TaV₃C [C2/m] by r²SCAN => net magnetization 0.00 μ_B/atom